First-principles data

Crystal, Symmetry, Case, Theory, Specific surface energy [J m⁻²]
Mg2ZnO3, C2/m, "(100) surface, 6.4 Å film", PET-OMAD-S (machine-learned potential), 0.86